| crystal | symmetry | system | theory | result |
|---|---|---|---|---|
| InBr2 | Pnna | - | HSE06 hybrid DFT | optical permittivity ε_opt 3.91; n 1.98; double refraction 0.080; electronic zero-frequency reflectivity R(0) 0.108; electronic polarisability 12.2 Å³ per formula unit |
| Mg2Sn3O8 | C2/m | - | HSE06 hybrid DFT | optical permittivity ε_opt 3.32; n 1.82; double refraction 0.156; electronic zero-frequency reflectivity R(0) 0.085; electronic polarisability 16.8 Å³ per formula unit |
| NASICON-type NZP | - | p-type transport | HSE06+SOC | maximum S²σ/τ at 300 K 7.0 ×10¹⁰ W/(m K² s); maximum S²σ/τ at 600 K 12 ×10¹⁰ W/(m K² s); maximum S²σ/τ at 900 K 13 ×10¹⁰ W/(m K² s) |
| CoLa₂BaS₅ | I4/mcm, no. 140 | - | r2SCAN meta-GGA | Ba-projected mean phonon frequency 71 cm-1; La-projected mean phonon frequency 109 cm-1; Co-projected mean phonon frequency 185 cm-1; S-projected mean phonon frequency 208 cm-1 |